r2SCAN on r2SCAN+rVV10 geometries run on antipolar Pbca ZrO₂ (100) slab in vacuum (6 cation layers), indexed on a 10.1 × 5.3 × 5.1 Å cell, at +3% biaxial strain, bare (remark: not checked against measurements) finished: energy of the equally strained crystal that it was cut from relative to the bulk monoclinic (P21/c) phase without strain = 103.9 meV per cation
r2SCAN on r2SCAN+rVV10 geometries run on a free-standing (111) film of 5 cation layers cut from cubic P-43m HfO2, at -1.5% biaxial strain, bare, held to its symmetry (remark: not checked against measurements) finished: energy of the equally strained crystal that it was cut from relative to the bulk monoclinic (P21/c) phase without strain = 191.8 meV per cation